{"formula": "Al", "sg": "Fm-3m", "case": "Lomer edge dislocation, Burgers vector 1/2⟨110⟩, line along ⟨110⟩, glide plane (001), core structure: spread on (001), dipole array with cores 42 Å apart", "xc": "PBEsol", "remark": "not checked against measurements", "dislocation energy per unit length, including core and elastic contributions [eV/Å]": 0.727, "dislocation formation volume per unit length [Å³/Å]": 7.5}